[r2SCAN] YPdAu intermetallic (I4mm, no. 107) (remark: metallic, and in good metals electrons carry most of the heat): bulk over shear modulus = 3.01, longitudinal sound speed = 3.79 km/s, transverse sound speed = 1.82 km/s, mean sound speed = 2.04 km/s, Debye temperature = 224 K, minimum lattice thermal conductivity = 0.56 W/(m K)